| compound | system | functional | remark | result |
|---|---|---|---|---|
| amorphous SiO2 surface bearing 4.1 OH groups per nm² | reaction OH* + Si(nBu)(OH)3 → C4H11O3Si* + H2O (Si(nBu)(OH)3 = butyltrihydroxysilane), 1.45 nm² cell, gas at 10 Pa | transition-state theory on r2SCAN+rVV10 | this method missed its lab check on sticking probabilities; one patch of a glass that a learned potential made; the adsorbed and transition states count from slightly different forms of the surface; the reference surface relaxed to a lower form; the slab has a lower form; with estimated vibrations | Arrhenius activation energy of the reaction from the adsorbed state (250 °C) 1.18 eV; log10 of the prefactor of the reaction from the adsorbed state in s⁻¹ (250 °C) 13.4; log10 of the rate constant of the reaction from the adsorbed state in s⁻¹ (250 °C) 2.0 |
| amorphous InGaZnO4 (cooled at 270 K/ps) | H atom (neighbours Zn at 1.69 Å (which has 3 O), Ga at 1.71 Å (4 O); nearest O at 2.50 and 2.65 Å) at an O vacancy holding two H (charge +2; as one H on metal and a hydroxyl; the missing O was bonded to 1 In, 1 Ga and 2 Zn; nearest metals Ga at 1.8 Å, Zn at 2.1 Å, In at 2.3 Å, Zn at 2.5 Å and Zn at 3.3 Å) | LAK on r2SCAN geometries | such values missed their lab check, which had only other elements; a learned potential made the glass | quadrupole coupling C_Q of ²H 0.084 MHz; field-gradient asymmetry η 0.10 |